Simulation summary

* elementary step CoH(PF3)4* → Co(PF3)4* + H* on the Si-terminated (111) surface of CoSi2 at a preadsorbed Si coverage of 6.1 nm⁻², A = 1.49 nm²: rev-vdW-DF2 (remark: this method missed its lab check on clean surfaces' barriers; the barrier may be too low, as DFT didn't follow the whole path) activation energy from the adsorbed reactant 0.41 eV, ETS − E(gas-phase reactant) -0.25 eV
* anatase TiO2 (101) (bulk I41/amd, free-standing slab, 6 cation layers), (2×1) supercell, clean surfaces, 2 N_O + 1 V_O per 39 Å², dopants in the outermost cation layer: r2SCAN+rVV10 (remark: not checked against measurements) average change in bond vectors upon doping, cation layer 1 counted from the surface near the dopants 0.41 angstrom, average change in bond vectors upon doping, cation layer 2 counted from the surface near the dopants 0.13 angstrom, average change in bond vectors upon doping, cation layer 3 counted from the surface near the dopants 0.05 angstrom, average change in bond vectors upon doping, cation layer 4 counted from the surface near the dopants 0.02 angstrom, average change in bond vectors upon doping, cation layer 5 counted from the surface near the dopants 0.01 angstrom, average change in bond vectors upon doping, cation layer 6 counted from the surface near the dopants 0.01 angstrom
* a-Ga-Zn-O (cation ratio Ga:Zn = 2:1), O atom (bonded to 2 Ga and 1 Zn; 3.72 Å from the defect) at interstitial H (charge -1; as a hydroxyl; nearest metals Ga at 2.4 Å, Zn at 2.6 Å, Zn at 2.7 Å, Zn at 3.1 Å and Ga at 3.2 Å): HSE06 on r2SCAN geometries (remark: such values missed their lab check; a learned potential made the glass; metals trap two of the electrons) C_Q (e²qQ/h) of ¹⁷O 5.54 MHz
* gallium phosphide (GaP), (Mg_Ga–O_P) defect complex, charge -1, spin 1/2, about Cs symmetry, nucleus: Mg with 1 O at 2.00 Å and 3 P at 2.53 to 2.54 Å, part of the defect, 3.41 Å from the atom with the most spin: DD-PBE0 on HSE06 geometries (remark: the isotropic part lacks core polarization) isotropic hyperfine constant a(²⁵Mg) -2.56 MHz, axial component b of the ²⁵Mg hyperfine tensor (A∥ = A_iso + 2b) -0.42 MHz